Simulation summary

Crystal & Case & Functional & Remark & In 3d BE shift vs. mean In BE of the defect-free film [eV] \\
\hline
amorphous InGaZnO4 (cooled at 3 K/ps) & In atom (with a share of the trapped electrons; neighbours O at 2.10, 2.21, 2.22 and 2.24 Å; nearest metal In at 2.80 Å; 4.08 Å from the defect) at interstitial H (charge -1; as a hydroxyl; nearest metals Ga at 2.4 Å, Ga at 2.5 Å, Zn at 2.5 Å, Ga at 2.6 Å and In at 2.7 Å) & r2SCAN ΔSCF & not checked against measurements; a learned potential made the glass; metals trap two of the electrons, and in HSE06 such forms are almost never as stable as charge +1; includes a lasting rearrangement of the glass; without the cell's charged background, about 0.2 eV higher per unit of positive charge & -0.14 \\
a-In$_{2}$O$_{3}$ & In atom (neighbours O at 2.02, 2.04, 2.08 and 2.14 Å; nearest metal In at 3.33 Å; 2.19 Å from the defect) at an O vacancy (charge +2; the missing O was bonded to 4 In; nearest metals In at 2.1 Å, In at 2.2 Å, In at 2.9 Å, In at 3.0 Å and In at 3.9 Å) & LAK ΔSCF on r2SCAN geometries & not checked against measurements; a learned potential made the glass; without the cell's charged background, about 0.2 eV higher per unit of positive charge & 0.35 \\